Simulation summary

## Ti₅MoGa₂ [P4̄m2, No. 115]
r²SCAN results
net magnetic moment: 0.3 μB per atom

## C₁₀H₁₂CuN₄O₆ [P1̄, No. 2]
r2SCAN+rVV10 results
net magnetic moment: 0.0 μB per atom

## Sc₃Ni₈Pt [R3m, No. 160]
r²SCAN results
net magnetic moment: 0.1 μB per atom

## GdAl₃C₃ [P6₃/mmc, No. 194]
r²SCAN results
net magnetic moment: 1.0 μB per atom

## Sc14ZrNb [Amm2]
r²SCAN results
net magnetic moment: 0.0 μB per atom

## Li₆FeBr₈ [I4/mmm, No. 139]
r2SCAN+U results
net magnetic moment: 0.0 μB per atom

## Sc₁₁Cu₄Zn₉ [Cmmm, No. 65]
r²SCAN results
net magnetic moment: 0.0 μB per atom

## Mn₃NiPd₁₂ [P4/mmm, No. 123]
r²SCAN results
net magnetic moment: 1.1 μB per atom

## RbFeF₄ [P4/mbm, No. 127]
r2SCAN+U results
net magnetic moment: 0.0 μB per atom

## ScMn₂Al₁₀ [Cmcm, No. 63]
r²SCAN results
net magnetic moment: 0.0 μB per atom

## RbTl₂NpCl₆ [R3, No. 146]
r2SCAN+rVV10 results
net magnetic moment: 0.4 μB per atom

## V₄CrAl₃ [Pmmn, No. 59]
r²SCAN results
net magnetic moment: 0.0 μB per atom

## CoBi₃ [P2₁/c, No. 14]
r2SCAN+rVV10 results
net magnetic moment: 0.0 μB per atom

## Y₃Co₇Si₂ [R3̄m, No. 166]
r²SCAN results
net magnetic moment: 0.0 μB per atom

## Sc₃ZrSb₂ [P4̄m2, No. 115]
r²SCAN results
net magnetic moment: 0.0 μB per atom

## MoFe₂Ni₉ [P4/mmm, No. 123]
r²SCAN results
net magnetic moment: 0.9 μB per atom

## BaSnVF₆ [P1, No. 1]
r2SCAN+U results
net magnetic moment: 0.3 μB per atom

## FeMoO₄ [P2/c, No. 13]
r2SCAN+U results
net magnetic moment: 0.0 μB per atom

## NaMnVO₄ [Pnma, No. 62]
r2SCAN+U results
net magnetic moment: 0.0 μB per atom

## K₂V₂O₅ [C2/m, No. 12]
r2SCAN+U results
net magnetic moment: 0.0 μB per atom

## MnZrF₆ [R3̄, No. 148]
r2SCAN+U results
net magnetic moment: 0.0 μB per atom

## Na2CaNpBr8 [P2/m]
r2SCAN+U results
net magnetic moment: 0.0 μB per atom

## Y4SbAs2 [Cmcm]
r2SCAN+rVV10 results
net magnetic moment: 0.0 μB per atom

## BaCePt₂As₂ [P3̄m1, No. 164]
r²SCAN results
net magnetic moment: 0.1 μB per atom